Simulation summary

BEEF-vdW against the same mixture gives BaPt3 in R-3m (compare: mixture) an energy in BEEF-vdW above the mixture of its competing phases of 25 meV per atom.